When zirconium niobium nitride (Zr₂NbN₃) (I4/mmm) ([001] axis strained by +1.5%, remaining dimensions unchanged) is calculated with GGA-PBEsol, the density of states within about 0.2 eV of the Fermi level is 0.406 states/eV per atom.